Computed values

r2SCAN+rVV10 run on monoclinic O4 Rb1 Sc1 Ti1 (P21/m, #11) finished: crystal density = 4.00 g/cm^3, energy above the lowest-energy combination of other phases = 20 meV atom⁻¹, cohesive energy Ec = 6.32 eV atom⁻¹
DFT-r2SCAN run on trigonal Ag3 K2 O6 Pb2 (P-31m, #162) finished: crystal density = 6.90 g/cm^3, energy above the lowest-energy combination of other phases = 37 meV atom⁻¹, cohesive energy Ec = 3.43 eV atom⁻¹, DOS at the Fermi level = 0.12 per eV per atom
DFT-PBE run on monoclinic B2 F7 K1 (C2, #5) finished: crystal density = 1.50 g/cm^3, energy above the lowest-energy combination of other phases = 10 meV atom⁻¹, cohesive energy Ec = 5.08 eV atom⁻¹
DFT-r2SCAN run on hexagonal europous fluoride (P63/mmc, #194) finished: crystal density = 7.55 g/cm^3, energy above the lowest-energy combination of other phases = 117 meV atom⁻¹, cohesive energy Ec = 5.29 eV atom⁻¹; vs observed: EuF2 (cubic, Fm-3m): density 6.5 g/cm³